{"compound": "Mg3VO4", "space_group": "Cmm2", "method": "r2SCAN", "magnetic moment [μB/atom]": 0.00}
{"compound": "cubic Fe₁₁Co₂Pt₃", "space_group": "Pm3̄m, cubic", "method": "r2SCAN", "magnetic moment [μB/atom]": 2.38}
{"compound": "monoclinic Ta₂VBi", "space_group": "P2₁/m, monoclinic", "method": "r2SCAN+rVV10", "magnetic moment [μB/atom]": 0.01}
{"compound": "BePtSe3", "space_group": "Pm", "method": "r2SCAN+rVV10", "magnetic moment [μB/atom]": 0.00}